Calculated properties

* Co3Pd2 (space group C2/m): EAM (force field) lowest q = 0 optical phonon frequency ν_opt (minus sign if imaginary) 134.9 cm-1
* Cd4HgZnS6 (space group Cm): WC conduction-band effective mass 0.08 m_e
* ReSSe (space group P3m1): PBE+D3(BJ) density ρ 9.209 g cm⁻³, mean nearest-neighbour distance 2.451 angstrom, lattice constant a 3.150 angstrom, lattice constant c 24.94 angstrom, ⟨dNN⟩ (Re site, 6-fold coordination) 2.470 angstrom
* PtTaRu2 (space group Fm-3m), on the lattice of TiTaRu2: GGA-PBEsol calculated VBM–CBM gap 0.00 eV
* Ba3Ti2PbO9 (space group Amm2), at 4 GPa: GGA-PBE conduction-band effective mass 0.48 m_e
* Ni4B3 (space group C2/c), +2% biaxial strain in the (001) plane: GGA-PBEsol near-Fermi-level density of states (DOS, window half-width ≈ 0.4 eV) 0.433 states/eV per atom
* SnO (space group P4/nmm), fixed PbO cell: rev-vdW-DF2 mean nearest-neighbour distance 2.300 angstrom, ⟨dNN⟩ (Sn site, 4-fold coordination) 2.300 angstrom
* Zn2Ga2S5 (space group P-3m1): PBE+D3(BJ) atomic volume 17.4 Å³/atom
* RuNi2Si6 (space group P-3m1), under biaxial strain of +2.4% in the (0001) plane, other dimensions fixed: PET-OMat-S (machine-learned potential) energy relative to the unstrained structure 15.20 meV per atom, half-trace of the in-plane stress tensor (compression negative) 6.969 GPa
* BaSrGe6 (space group Fm-3m): r²SCAN atomic volume 23.5 Å³/atom
* ordered Zr1.5Ti1.5InC (space group P-4m2), (001)-plane biaxial strain: +0.75%: r²SCAN near-Fermi-level density of states (DOS, window half-width ≈ 0.2 eV) 0.623 states/eV per atom
* Li2HgPb (space group P63/mmc), on the lattice of Li2MgPb: GGA-PBEsol (remark: doubtful) near-Fermi-level density of states (DOS, window half-width ≈ 0.2 eV) 0.104 states/eV per atom